Relaxed structures from a DFT study of these cases:
- the etch step (*Si)2(*SiCl)GeCl + Cl(g) → Ge-Cl-Si, with the radical bridging the two atoms whose bond has parted (Cl• breaking the Ge-Si dimer bond, from the Ge side) on Si0.5Ge0.5(100)-(2×1), with one Cl on each dimer atom
- the etch step Cl(g) → Cl (on its neighbour Si), with the surface's Ge-Si parted (the first reaction of Cl• near the Ge-Si dimer bond of (*Si)2(*SiCl)GeCl) on Si0.5Ge0.5(100)-(2×1), with one Cl on each dimer atom

They can include metastable forms and reference structures, such as a clean host or a free molecule. Learned potentials proposed many of the starting structures, and made any amorphous part.

A slab (Cl9Ge28H16Si28, net moment 1 μB), relaxed in r2SCAN+rVV10 with the first 32 atoms held:
81
Lattice="11.0667 0 0 0 11.0667 0 0 0 27.5" pbc="T T F"
H 3.596 0.844 6.008
H 9.13 0.837 6.005
H 4.705 1.918 6.013
H 10.255 1.961 6.027
H 0.814 3.578 6.035
H 6.37 3.603 6.013
H 1.926 4.693 6.019
H 7.489 4.716 6.039
H 9.122 6.337 6.039
H 3.593 6.367 6
H 4.722 7.495 6.027
H 10.248 7.492 6.04
H 0.82 9.111 6.042
H 6.348 9.117 6.04
H 1.931 10.231 6.012
H 7.464 10.232 6.009
Ge 2.767 0 6.954
Ge 8.3 0 6.954
Si 0 2.767 6.954
Ge 5.533 2.767 6.954
Ge 2.767 5.533 6.954
Si 8.3 5.533 6.954
Si 0 8.3 6.954
Si 5.533 8.3 6.954
Si 1.383 1.383 8.337
Ge 6.917 1.383 8.337
Si 4.15 4.15 8.337
Ge 9.683 4.15 8.337
Si 1.383 6.917 8.337
Si 6.917 6.917 8.337
Ge 4.15 9.683 8.337
Ge 9.683 9.683 8.337
Si 2.729 2.801 9.672
Si 0.05 5.511 9.695
Ge 5.544 5.532 9.715
Ge 2.749 8.289 9.731
Si 8.253 8.307 9.684
Si 5.544 11.051 9.717
Ge 0.001 0.036 9.754
Ge 8.323 2.746 9.776
Ge 4.115 1.384 11.006
Ge 9.66 6.898 10.976
Si 1.368 4.124 11.119
Si 6.936 4.163 11.072
Si 1.399 9.703 11.068
Si 9.693 1.383 11.195
Ge 4.18 6.945 11.187
Ge 6.902 9.668 11.17
Ge 5.544 2.774 12.394
Si 8.302 5.538 12.371
Ge 11.051 8.306 12.362
Si 2.769 11.05 12.397
Si 0.015 2.736 12.523
Ge 2.754 5.514 12.55
Ge 8.319 0.007 12.637
Si 5.528 8.322 12.648
Si 1.403 1.302 13.807
Ge 9.648 4.186 13.827
Si 6.955 6.806 13.823
Ge 4.211 4.135 13.921
Ge 1.328 6.976 13.885
Si 9.815 9.649 13.876
Si 4.108 9.792 13.903
Ge 6.806 1.412 13.991
Ge 3.201 2.251 15.069
Ge 7.765 3.33 15.149
Si 6.034 5.09 15.14
Si 10.766 5.816 15.125
Ge 8.424 8.17 15.147
Ge 2.248 8.878 15.111
Si 0.493 10.617 15.099
Si 4.92 0.533 15.185
Cl 7.015 9.539 16.087
Cl 0.504 5.005 16.813
Cl 11.002 0.062 17.001
Cl 5.571 5.687 17.041
Cl 9.184 7.363 17.038
Cl 2.691 2.68 17.124
Cl 5.041 0.364 17.23
Cl 8.316 2.91 17.196
Cl 2.722 8.357 17.155
